{"compound": "InOSrY₂", "space_group": "P4/mmm, No. 123", "method": "r2SCAN", "first-neighbor distance r(Y–O) [Å]": 2.42, "first-neighbor distance r(Sr–O) [Å]": 2.52, "first-neighbor distance r(Sr–In) [Å]": 3.42}
{"compound": "Ir5InAl4", "space_group": "P4/mmm", "method": "r2SCAN", "first-neighbor distance r(Ir–Al) [Å]": 2.54, "first-neighbor distance r(Ir–In) [Å]": 2.87}
{"compound": "AgAlCl₆Tl₂", "space_group": "P-3m1, No. 164", "method": "r2SCAN+rVV10", "first-neighbor distance r(Al–Cl) [Å]": 2.34, "first-neighbor distance r(Ag–Cl) [Å]": 2.71, "first-neighbor distance r(Tl–Cl) [Å]": 3.25}
{"compound": "KLi₂S₄Sb", "space_group": "I-42m, No. 121", "method": "r2SCAN", "first-neighbor distance r(Sb–S) [Å]": 2.34, "first-neighbor distance r(Li–S) [Å]": 2.54, "first-neighbor distance r(K–S) [Å]": 3.15}
{"compound": "Ag₂CaCl₈Pu", "space_group": "P2/m, No. 10", "method": "r2SCAN+U", "first-neighbor distance r(Ag–Cl) [Å]": 2.63, "first-neighbor distance r(Pu–Cl) [Å]": 2.63, "first-neighbor distance r(Ca–Cl) [Å]": 2.66}
{"compound": "SrTcF6", "space_group": "R-3", "method": "r2SCAN", "first-neighbor distance r(Tc–F) [Å]": 1.94, "first-neighbor distance r(Sr–F) [Å]": 2.67}
{"compound": "Cu₃In₂La", "space_group": "Cmmm, No. 65", "method": "r2SCAN", "Cu–Cu nearest-neighbor distance [Å]": 2.52, "first-neighbor distance r(Cu–In) [Å]": 2.72, "first-neighbor distance r(La–Cu) [Å]": 3.19}
{"compound": "Remeika phase Co₄La₃Sn₁₃", "method": "r2SCAN", "first-neighbor distance r(Co–Sn) [Å]": 2.62, "Sn–Sn nearest-neighbor distance [Å]": 3.04, "first-neighbor distance r(La–Sn) [Å]": 3.34}
{"compound": "AsBr₃Ca₆N₂", "space_group": "C2/m, No. 12", "method": "r2SCAN", "first-neighbor distance r(Ca–N) [Å]": 2.49, "first-neighbor distance r(Ca–As) [Å]": 2.81, "first-neighbor distance r(Ca–Br) [Å]": 2.97}
{"compound": "Sr2CaIn2Bi4", "space_group": "C2/m", "method": "r2SCAN+rVV10", "first-neighbor distance r(In–Bi) [Å]": 2.94, "first-neighbor distance r(Ca–Bi) [Å]": 3.25, "first-neighbor distance r(Sr–Bi) [Å]": 3.53}
{"compound": "C₉H₁₅N₉OZn", "space_group": "Cc, No. 9", "method": "r2SCAN+rVV10", "first-neighbor distance r(C–H) [Å]": 1.09, "first-neighbor distance r(C–O) [Å]": 1.24, "N–N nearest-neighbor distance [Å]": 1.29, "first-neighbor distance r(C–N) [Å]": 1.33, "first-neighbor distance r(Zn–N) [Å]": 1.97}
{"compound": "CrMgO₆Te", "space_group": "P-31c, No. 163", "method": "r2SCAN", "first-neighbor distance r(Te–O) [Å]": 1.93, "first-neighbor distance r(Cr–O) [Å]": 1.95, "first-neighbor distance r(Mg–O) [Å]": 2.04}
{"compound": "Mn₃Sn", "space_group": "Pmmn, No. 59", "method": "r2SCAN", "Mn–Mn nearest-neighbor distance [Å]": 2.73, "first-neighbor distance r(Mn–Sn) [Å]": 2.80}
{"compound": "vanadium(IV) carbonate (V(CO₃)₂)", "space_group": "P2₁/c, No. 14", "method": "r2SCAN+U", "first-neighbor distance r(C–O) [Å]": 1.26, "first-neighbor distance r(V–O) [Å]": 1.86}
{"compound": "Au₃Ca₂In₄", "space_group": "Pnma, No. 62", "method": "r2SCAN", "first-neighbor distance r(Au–In) [Å]": 2.74, "first-neighbor distance r(Ca–Au) [Å]": 3.01}
{"compound": "Cl₉Cr₂RbTl₃", "space_group": "P-3m1, No. 164", "method": "r2SCAN+U+rVV10", "first-neighbor distance r(Cr–Cl) [Å]": 2.34, "first-neighbor distance r(Rb–Cl) [Å]": 3.17, "first-neighbor distance r(Tl–Cl) [Å]": 3.25}
{"compound": "Y3Al4Sn2", "space_group": "C2/m", "method": "r2SCAN", "Al–Al nearest-neighbor distance [Å]": 2.46, "first-neighbor distance r(Al–Sn) [Å]": 2.62, "first-neighbor distance r(Y–Al) [Å]": 3.16}
{"compound": "CaP₇", "space_group": "P2₁/c, No. 14", "method": "r2SCAN", "P–P nearest-neighbor distance [Å]": 2.18, "first-neighbor distance r(Ca–P) [Å]": 3.00}
{"compound": "Ga₂HfMn", "space_group": "P4/mmm, No. 123", "method": "r2SCAN", "first-neighbor distance r(Hf–Ga) [Å]": 2.83, "first-neighbor distance r(Mn–Ga) [Å]": 2.83}
{"compound": "RbBi2", "space_group": "Fd-3m", "method": "r2SCAN+rVV10", "Bi–Bi nearest-neighbor distance [Å]": 3.38, "first-neighbor distance r(Rb–Bi) [Å]": 3.96}
{"compound": "CrO₆PbSb", "space_group": "P-31c, No. 163", "method": "r2SCAN+U", "first-neighbor distance r(Cr–O) [Å]": 1.98, "first-neighbor distance r(Sb–O) [Å]": 1.98, "first-neighbor distance r(Pb–O) [Å]": 2.21}
{"compound": "AsCsKP₂", "space_group": "Fmmm, No. 69", "method": "r2SCAN+rVV10", "P–P nearest-neighbor distance [Å]": 2.14, "first-neighbor distance r(As–P) [Å]": 2.28, "first-neighbor distance r(K–P) [Å]": 3.32, "first-neighbor distance r(Cs–P) [Å]": 3.62}
{"compound": "MnPd₁₄Sb", "space_group": "P4/mmm, No. 123", "method": "r2SCAN", "first-neighbor distance r(Mn–Pd) [Å]": 2.76, "Pd–Pd nearest-neighbor distance [Å]": 2.76, "first-neighbor distance r(Pd–Sb) [Å]": 2.77}
{"compound": "U₂CoC₂H", "space_group": "Immm, No. 71", "method": "r2SCAN", "first-neighbor distance r(Co–H) [Å]": 1.79, "first-neighbor distance r(Co–C) [Å]": 1.96, "first-neighbor distance r(U–C) [Å]": 2.28}